the reaction of the HF2⁻ anion with AlF2(H2O)–NHAl(OH)2(H2O) (model compound for AlN) that cleaves the Al–N linkage in water (pathway with the entering group first bound to the metal, at 1 M etchant with 3 more explicit waters) was studied in ωB97M-V/C-PCM//B3LYP-D4 (remark: this method missed its lab check; includes the metal's uptake of water; the metal may hold too few waters; forms with a further bridge, which can be much lower, were left out), where its free energy of the product complex with respect to the isolated reactants at 25 °C equals -104.5 kJ mol⁻¹.
Within harmonic transition-state theory on rev-vdW-DF2, the reaction MoCp2* + O* → Mo(Cp)* + cyclo[CH(O)CHCHCHCH]* on Mo(111) (remark: this method missed its lab check on barriers; an adsorbate's ring lies on the surface, and has nearly left its metal; only an estimate, as no saddle converged) is found to have a log10 of the site-normalized forward rate constant in s⁻¹ at unit coverages, 200 °C of -10.0, a log10 of the site-normalized forward rate constant in s⁻¹ at unit coverages, 300 °C of -6.0 and a log10 of the site-normalized forward rate constant in s⁻¹ at unit coverages, 400 °C of -3.2.